Computed values

We ran DD-PBE0 on HSE06 geometries on the S_P-V_In complex in ZB InP (charge 0, spin 1, about Cs symmetry, nucleus: P with 4 In at 2.56 Å, 4.05 Å from the atom with the most spin, mean of 2 alike) (remark: the ground state is unsure; the isotropic part lacks core polarization) and found that its isotropic ³¹P hyperfine coupling a is 12.6 MHz and its axial ³¹P hyperfine coupling b (A∥ = a + 2b) is 8.80 MHz.
When the Cd_Ga-Mg_Ga complex in zinc blende GaP in F-43m (charge -1, spin 1/2, about Cs symmetry, nucleus: P with 3 Ga at 2.33 to 2.35 Å and 1 Mg at 2.48 Å, 3.89 Å from the atom with the most spin) is calculated with HSE06 hybrid DFT (remark: the isotropic part lacks core polarization), the isotropic ³¹P hyperfine coupling a is 48.7 MHz and the axial ³¹P hyperfine coupling b (A∥ = a + 2b) is 30.8 MHz.